Task: estimate the r2SCAN result for the (001) surface of CaMg$_4$Pd$_2$ [No. 136] (film thickness 8.8 Å) (remark: doubtful).
Answer: DOS near E$_F$ (about ±0.2 eV) 0.548 states/eV per atom

Task: estimate the HSE06 result for a neutral vanadium vacancy (8-fold site) in V$_3$Pd$_2$ [No. 139] (25-atom supercell).
Answer: DOS near E$_F$ (about ±0.4 eV) 0.590 states/eV per atom

Q: What does HISS give for the (11$\bar{2}$0) surface of dhcp FeH (film thickness 3.9 Å)?
A: The computed band gap is 0.00 eV.

Q: What does rVV10 give for a sheet of In4Se3S [Pm] (2 layers) (remark: doubtful)?
A: The VBM depth below vacuum is 5.92 eV.

Task: estimate the PBEsol+DMFT result for Ti2NiZn5 [I4/mmm].
Answer: computed band gap 0.00 eV

Q: What does PBEsol give for the (11-20) surface of Pt2Ni3Sn4 [P3m1] (8.3 Å film)?
A: The specific surface energy is 1.28 J/m2.

Task: estimate the SCAN+rVV10 result for the (110) surface of Tl$_4$InBr$_5$ [No. 87] (film thickness 7.3 Å).
Answer: VBM depth below vacuum 5.33 eV

Q: What does SOGGA11 give for a neutral S vacancy in ScAsS [No. 129] (vs. pure elements, 48 atoms/cell) (remark: doubtful: it includes the strain energy of another functional's geometry)?
A: The formation energy is 3.00 eV.

Task: estimate the r2SCAN result for ZnO$_2$ [No. 225].
Answer: DOS near E$_F$ (about ±0.4 eV) 1.120 states/eV per atom

Task: estimate the WC result for LaFeAl$_2$O$_6$ [No. 146] (remark: not the ground state).
Answer: maximum atom-resolved spin moment 3.955 μB

Q: What does r²SCAN+D3(BJ)-ATM give for the (100) surface of Ca$_2$Cu$_2$Ga [No. 71] (film thickness 4.2 Å)?
A: The DOS near E$_F$ (about ±0.2 eV) is 0.614 states/eV per atom.

Task: estimate the r2SCAN result for a S dopant on an As site (site 4 of 7) in ordered InP$_{0.125}$As$_{0.875}$ [No. 8] (1 out of 21).
Answer: lattice parameter a 7.471 angstrom, lattice parameter b 4.307 angstrom, c 28.19 angstrom, average distance from the dopant site to its 4 nearest neighbors 2.662 angstrom and lattice volume change on a per-atom basis 0.418 %

Q: What does r2SCAN give for the (110) surface of Mg$_2$ZnS$_2$Se [No. 36] (film thickness 6.0 Å)?
A: The computed band gap is 3.56 eV.

Task: estimate the SG4 result for a Li dopant on a Mo site (12-fold site) in Mo$_3$B$_2$ [No. 127] (1 out of 18).
Answer: DOS near E$_F$ (about ±0.4 eV) 0.469 states/eV per atom

Q: What does SevenNet-l3i5 (machine-learned potential) give for the (001) surface of Zr$_5$Te$_4$ [No. 87] (film thickness 5.7 Å)?
A: The specific surface energy is 0.86 J/m2.

Q: What does MACE-MPA-0 (machine-learned potential) give for a neutral N self-interstitial in Ga$_3$AlN$_3$P [No. 6] (vs. pure elements, 32 atoms/cell)?
A: The formation energy is 1.42 eV.

Task: estimate the PBEsol result for the (001) surface of Li$_2$WO$_4$-IV [No. 15] (film thickness 12.5 Å).
Answer: electron affinity 3.36 eV

Task: estimate the optB88-vdW result for a (001) thin film of Mg$_2$Pd$_4$Sn$_3$ (~9 Å thick ({0001} of the parent hexagonal lattice), outermost Sn replaced by Pb).
Answer: workfunction 4.33 eV

Task: estimate the r2SCAN result for the (001) surface of LaFeF6 [Fm-3m] (4.3 Å film).
Answer: VBM depth below vacuum 6.63 eV

Q: What does SevenNet-l3i5+D3(BJ) (machine-learned potential) give for a Ge dopant on a Sn site in kesterite Cu$_2$ZnSnSe$_4$ [No. 82] (1 out of 4)?
A: The substitution energy is 0.29 eV.

Task: estimate the PBEsol result for the (100) surface of Sc3Mo4 [I4/mmm] (4.8 Å film).
Answer: specific surface energy 2.26 J/m2

Q: What does r2SCAN give for ZnBi$_2$O$_4$ [No. 12]?
A: The computed widest band gap in the vicinity of the Fermi level is 2.229 eV and the computed E$_{gap}$ (HOMO-LUMO) is 2.229 eV.

Q: What does LDA give for a vanadium dopant on a Hf site in BaHfS$_3$ [No. 65] (1 out of 6) (remark: doubtful: it includes the strain energy of another functional's geometry)?
A: The substitution energy is 2.80 eV.

Task: estimate the PBEsol+DMFT result for a Pd dopant on a Cu site in delafossite CuGaO$_2$ (Pd doping level: 14.3%).
Answer: largest screened d-shell local moment in the paramagnetic phase 0.478 μB and largest equal-time local magnetic moment of any d shell 0.833 μB